r2SCAN meta-GGA predicts that Re7MnB16 in P-6m2, No. 187 has a calculated density of 11.88 g/cm3 and a formation energy ΔEcp relative to the most competing phases of 25 meV/atom.

r2SCAN+U gives Ni6Al2O9 in P-31m a formation energy of -1.81 eV per atom.

r2SCAN+rVV10 predicts that Nb2PdSe6 in Cc, No. 9 has a calculated density of 6.17 g/cm3, a formation energy ΔEcp relative to the most competing phases of 16 meV/atom, a cohesive energy of 4.60 eV per atom and a D(EF) of 0.17 per eV per atom.

r2SCAN+rVV10 predicts that alpha-VO(SO4) in P4/n has a net spin moment of 0.14 μ_B/atom.

r2SCAN meta-GGA gives the T2-MgAl2C2 (0001) surface in P-3m1, No. 164 an E_vac − E_VBM of 4.01 eV.

r2SCAN meta-GGA predicts that the Zr3Pt2CuIn2Sb (1 0 2) surface in I-4m2, No. 119 (remark: may be polar) has a surface formation energy of 1.70 J m⁻².

r2SCAN meta-GGA predicts that ThSiS4 in I41/amd, No. 141 has a cell volume per atom of 24.9 Å3/atom.

r2SCAN meta-GGA predicts that Sc2MgN in R-3m, No. 166 (remark: the magnetic order is undecided) has a largest atomic magnetic moment of 0.37 Bohr magnetons, a saturation magnetization of 0.00 T, an unsigned degree of spin polarisation at EF of 0.00 % and an energetic preference for ferromagnetism over the lowest-lying alternative ordering of -1 meV per magnetic atom.

G0W0@r2SCAN predicts that palmierite-type Ba3Nb2O8 has a one-shot GW band gap of 6.76 eV.

RPA on RPBE's orbitals, for r2SCAN's lowest face predicts that Sc5Ir4Ga in Cmmm, No. 65 has a surface energy in the random phase approximation of 1.95 J m⁻².

r2SCAN meta-GGA gives the LiV4O10 (0 0 1) surface in C2/m, No. 12 a surface formation energy of 0.21 J m⁻².

r2SCAN meta-GGA gives the LaAlTeO6 (11-24) surface in P-31c, No. 163 a surface formation energy of 1.31 J m⁻².

HSE06 hybrid DFT gives Ru2TiGe in P63/mmc, No. 194 a net spin moment of 0.09 μ_B/atom.

r2SCAN+rVV10 gives CeThO4 in I41/amd, No. 141 a formation energy of -4.00 eV per atom.

r2SCAN meta-GGA gives SnAs2O6 in P-31m, No. 162 a bulk modulus B of 129 GPa.

r2SCAN meta-GGA predicts that Th5Sn3 in P63/mcm has a γ (most stable face and termination) of 1.14 J m⁻².